Calculated properties

Q: What does r2SCAN with half a core hole give for the mean spectrum of 8 random O atoms in amorphous InGaZnO4 cooled from the melt at 3 K/ps (pristine structure from quench run 6, 1 eV line broadening, absolute energy scale set by the measured peak of ZnO) (remark: such values missed their lab check; a learned potential made the glass)?
A: The O K-edge absorption onset at a cross section of 0.25 Mb is 531.94 eV, the centroid energy of the O K-edge absorption spectrum between 528 and 548 eV is 538.79 eV and the X-ray energy at which the O K-edge absorption has its only peak is 537.6 eV.

Q: What does r2SCAN with half a core hole give for an O atom (neighbours Ga at 1.86 Å (which has 5 O), In at 2.15 Å (6 O), In at 2.15 Å (6 O), In at 2.27 Å (6 O)) in amorphous In-Ga oxide (In:Ga = 3:1) (defect-free, quenched sample 6, 1 eV broadening, energy scale calibrated to ZnO's measured peak) (remark: such values missed their lab check; a learned potential made the glass)?
A: The O K-edge absorption onset at a cross section of 0.25 Mb is 532.10 eV, the centroid energy of the O K-edge absorption spectrum between 528 and 548 eV is 539.16 eV, the 1st peak energy in O K-XANES (of 3 peaks) is 534.2 eV, the E_peak (O K-edge XAS, 2nd of 3 peaks) is 540.3 eV and the energy of the 3rd of 3 peaks in the O K-edge XAS spectrum is 542.4 eV.

Q: What does r2SCAN with half a core hole give for an O atom (neighbours Zn at 2.01 Å (which has 5 O), In at 2.11 Å (5 O), In at 2.12 Å (5 O), Ga at 2.15 Å (5 O); 2.77 Å from the defect) at an O vacancy (charge +2; the missing O was bonded to 2 In and 1 Ga; nearest metals In at 2.3 Å, In at 2.3 Å, Ga at 2.4 Å, Zn at 2.6 Å and Zn at 3.4 Å) in amorphous In-Ga-Zn oxide (In:Ga:Zn = 4:2:3) (1 eV broadening, energy scale calibrated to ZnO's measured peak) (remark: such values missed their lab check; a learned potential made the glass)?
A: The O K-edge absorption onset at a cross section of 0.25 Mb is 531.51 eV, the centroid energy of the O K-edge absorption spectrum between 528 and 548 eV is 538.77 eV, the 1st peak energy in O K-XANES (of 3 peaks) is 533.3 eV, the E_peak (O K-edge XAS, 2nd of 3 peaks) is 536.2 eV and the energy of the 3rd of 3 peaks in the O K-edge XAS spectrum is 543.2 eV.

Q: What does r2SCAN with a full core hole give for an O atom (neighbours Zn at 1.88 Å (which has 3 O), Zn at 1.95 Å (4 O), In at 2.10 Å (5 O)) in amorphous In-Zn oxide (In:Zn = 1:3) (defect-free, quenched sample 6, 1 eV broadening, energy scale calibrated to ZnO's measured peak) (remark: such values missed their lab check; a learned potential made the glass)?
A: The O K-edge absorption onset at a cross section of 0.25 Mb is 531.36 eV, the centroid energy of the O K-edge absorption spectrum between 528 and 548 eV is 538.41 eV, the 1st peak energy in O K-XANES (of 4 peaks) is 533.6 eV, the E_peak (O K-edge XAS, 2nd of 4 peaks) is 534.9 eV, the energy of the 3rd of 4 peaks in the O K-edge XAS spectrum is 537.1 eV and the X-ray absorption peak energy E_p (O K edge, 4th of 4 peaks) is 542.1 eV.